Calculated properties

Compound, Space group, Case, Functional, Remark, Result
single interstitial Co atom in a-SiO2, -, mean of per-cell minimum-energy sites, DFT-r2SCAN, not checked against measurements; a learned potential made the glass, transition level above valence band (+2/+1) 1.88 eV; transition level above valence band (+1/0) 3.89 eV; transition level above valence band (0/-1) 4.77 eV
SH substituting for Se in freestanding monolayer 2H-MoSe2, -, -, DFT-HSE06, such values missed their lab check, transition level above valence band (+1/0) 1.19 eV; transition level below conduction band (+1/0) 0.78 eV; transition level relative to the vacuum level (+1/0) -4.53 eV; transition level above valence band (0/-1) 2.02 eV; transition level below conduction band (0/-1) -0.05 eV; transition level relative to the vacuum level (0/-1) -3.70 eV
beta-Si3N4, -, "substitutional Re on the Si site, total magnetization (μB): 1 for q = +2, 2 for q = +1", HISS, this method missed its lab check, transition level above valence band (+2/+1) 1.01 eV; transition level below conduction band (+2/+1) 5.62 eV
HfO2, Pca21, K on Hf's site, r²SCAN with HSE06 band edges + a polaron self-interaction correction, a charge may not be stable; the host's gap may be too narrow; the carriers probably lie mostly on the host's atoms, transition level above valence band (-2/-3) 1.78 eV; transition level below conduction band (-2/-3) 4.30 eV
HfZrO4, "Pc, monoclinic", "H interstitial, ordered alloy, lowest-energy configuration for each charge state", DD-r²SCAN, not checked against measurements, transition level above valence band (+1/-1) 4.39 eV; pressure coefficient of the transition level's height above the valence band (+1/-1) 5 meV/GPa; pressure coefficient of the transition level's depth below the conduction band (+1/-1) 9 meV/GPa
2H-WS2, "P63/mmc, hexagonal", substitutional Nb on the W site, DFT-HSE06, may be too deep; less sure for a partly filled d or f shell; this method missed its lab check, transition level above valence band (0/-1) 0.12 eV; transition level below conduction band (0/-1) 1.47 eV
alpha-AlF3, "R-3c, rhombohedral", substitutional S on the F site, G0W0@r²SCAN + r²SCAN relaxation energies, an unsure finite-size correction; the host's gap may be too narrow; not converged with the cell's size; not checked against measurements, transition level above valence band (+2/+1) 3.98 eV
Os_Mo defect in a free-standing 2H-MoS2 monolayer, -, -, DFT-HSE06, such values missed their lab check, transition level above valence band (0/-1) 2.27 eV; transition level below conduction band (0/-1) -0.05 eV; transition level relative to the vacuum level (0/-1) -4.11 eV
Re-doped 2H-MoTe2 monolayer (free-standing) with Re replacing Mo and a neighbouring adsorbed H atom, -, -, rev-vdW-DF2, the same atoms are lower as another defect; such values missed their lab check, transition level above valence band (+2/+1) -0.01 eV; transition level below conduction band (+2/+1) 1.11 eV; transition level relative to the vacuum level (+2/+1) -5.09 eV; transition level above valence band (+1/0) 0.63 eV; transition level below conduction band (+1/0) 0.48 eV; transition level relative to the vacuum level (+1/0) -4.45 eV
one Al interstitial in porous carbon-doped oxide (SiCOH) with a methyl-to-Si ratio of 2/3, -, mean of per-cell minimum-energy sites, HSE06 on r²SCAN geometries, not checked against measurements; the glass is a bond-switching model, transition level above valence band (+2/+1) 0.95 eV; transition level above valence band (+1/0) 5.24 eV
intralayer interstitial N_i in unsupported monolayer WSi2N4, -, -, rev-vdW-DF2, the same atoms are lower as another defect; such values missed their lab check, transition level above valence band (+1/0) -0.13 eV; transition level below conduction band (+1/0) 2.21 eV; transition level relative to the vacuum level (+1/0) -5.48 eV; transition level above valence band (0/-1) 0.70 eV; transition level below conduction band (0/-1) 1.38 eV; transition level relative to the vacuum level (0/-1) -4.65 eV
rutile MgF2, "P42/mnm, tetragonal", P interstitial, G0W0@r²SCAN + r²SCAN relaxation energies, a lower state may be missing; the host's gap may be too narrow; not converged with the cell's size; not checked against measurements, transition level above valence band (+1/0) 7.68 eV; transition level above valence band (0/-1) 8.40 eV
In4AsP3, P-43m, "interstitial Mo, an ordered alloy", r²SCAN+rVV10 with HSE06 band edges, a lower state may be missing; less sure for a partly filled d or f shell; a charge may not be stable, transition level above valence band (+2/+1) 0.76 eV; transition level below conduction band (+2/+1) 0.39 eV; transition level above valence band (+1/0) 0.97 eV; transition level below conduction band (+1/0) 0.18 eV
diamond cubic Si, -, "pair made of substitutional Sn and a H interstitial, total magnetic moment 0 μB for q = +1 and 1 μB for q = 0, metastable configuration at q = 0", DFT-HSE06, one charge is never the lowest (negative U), transition level above valence band (+1/0) 1.05 eV; transition level below conduction band (+1/0) 0.09 eV
C, Fd-3m, In on C's site, DD-RSH-CAM, not converged with the cell's size; this method missed its lab check, transition level above valence band (+1/0) 0.94 eV; transition level below conduction band (+1/0) 4.62 eV; transition level above valence band (0/-1) 1.79 eV; transition level below conduction band (0/-1) 3.77 eV
zinc-blende GeSi, F-43m, Bi on Si's site, DD-RSH-CAM + a hydrogenic model with r²SCAN's band mass, "spin-orbit coupling matters here, and is left out; this method missed its lab check", transition level above valence band (+1/0) 0.99 eV; transition level below conduction band (+1/0) 0.02 eV